crystal	case	method	remark	result
methylated amorphous SiO2 with 2.8 Si-CH3/nm² and 1.4 OH/nm² (model of SiOCH)	reaction O-H* + Ru(acac)2(CO)2 → O-Ru(acac)(CO)2* + Hacac (Ru(acac)2(CO)2 = bis(acetylacetonato)dicarbonylruthenium), surface cell area 1.45 nm²	rev-vdW-DF2//r2SCAN+rVV10	r2SCAN+rVV10 missed its lab check on barriers; one patch of a glass that a learned potential made; the slab may have a lower form	ΔE‡ (from the adsorbed state) 1.26 eV; TS energy relative to separated reactants 0.29 eV
Si(100)-(2×1), with one H on each dimer atom, carrying the product of Si-H* + MoCl5 → Si-MoCl4* + HCl	reaction MoCl4* + H2 → MoHCl3* + HCl, surface cell area 1.18 nm²	r2SCAN+rVV10	not checked against measurements	ΔE‡ (from the adsorbed state) 0.82 eV; TS energy relative to separated reactants 0.79 eV; E(adsorbed products) − E(separated reactants) 0.73 eV; energy of the separated products relative to the separated reactants 0.95 eV; ΔE_des (gaseous product) 0.22 eV
Si0.5Ge0.5(100)-2×1 capped with one H per dimer atom	etch step (*Si)SiF3 + HF(g) + H2O(g) → *SiH + H2O(g) + SiF4(g) (HF breaking the last Si-Si back bond, with H2O as the proton's relay; once the site has reacted with 2 HF), site with one Si initially bonded to three F (1.58, 1.59, 1.59 Å) and one Si (2.33 Å), cell area 1.22 nm²	rev-vdW-DF2//r2SCAN+rVV10	r2SCAN+rVV10 missed its lab check on barriers; one random arrangement of the alloy	ΔE‡ relative to the adsorbed state 1.21 eV; TS energy relative to separated reactants 0.51 eV; E_a,rev (from the adsorbed products) 2.36 eV